First-principles data

Q: What does LAK give for orthorhombic ordered Al0.5In0.5P0.5As0.5 (I2_12_12_1, no. 24) (remark: doubtful: it includes the strain energy of another functional's geometry)?
A: The energy of mixing from In2PAs and Al2PAs in the P-4m2 structure is 4.479 meV/atom.